Task: estimate the DD-PBE0 on HSE06 geometries result for Fe on Ga's site next to Zn on Ga's site in wurtzite GaN [P63mc] (charge -1, spin 5/2, about Cs symmetry, nucleus: Ga with 4 N at 1.94 to 1.95 Å, 3.19 Å from the atom with the most spin, mean of 2 alike, the higher in isotropic coupling's size of 2 such) (remark: the isotropic part lacks core polarization).
Answer: isotropic ⁶⁹Ga hyperfine coupling a 7.18 MHz and axial ⁶⁹Ga hyperfine coupling b (A∥ = a + 2b) 0.94 MHz